Calculated properties

[Cr(H$_2$O)$_6$]³⁺ complex in water, octahedral, quartet by ωB97M-V/SMD//B3LYP-D4 with no outer waters => IAO charge on Cr 1.64 e, average net charge per water ligand from IAO population analysis 0.23 e, IAO partial charge of the most positively charged hydrogen atom 0.457 e, spin population at the Cr center 2.94
Al in Fm-3m, randomly placed P atoms on Al sites, 5.8 per 100 lattice sites by GGA-PBEsol => typical P–P NN distance 3.56 Å, typical d$_{NN}$(P→Al) 2.58 Å, typical Al–Al NN distance 2.80 Å
pristine p(2×2)-reconstructed Si(100) with buckled dimers, surface Si atom (bonded to 3 Si, and to Cl of the adsorbate; 0.4 Å below the adsorbate-free surface's top heavy atom) beside intact adsorbed AlMe2Cl, coverage 0.85 per nm² by PBEsol ΔSCF on r2SCAN+rVV10 geometries (remark: its lab check passed, but had no case like this; partly dissociated, with a bond stretched by over 18%; at best metastable, as a reacted form is lower) => Si 2p3/2 core ionization energy (relative to the vacuum level of the surface with no adsorbate, calibrated using one experimental peak) 105.09 eV, Si 2p3/2 relative binding energy (substrate line set to zero) 0.75 eV
elementary step Al(CH$_3$)Cl* + * → Al(CH$_3$)* + Cl* on Co(0001) by optB88-vdW//rev-vdW-DF2 (remark: this method puts whole depositions too far uphill) => surface reaction energy ΔE, each adsorbate in its own cell -0.21 eV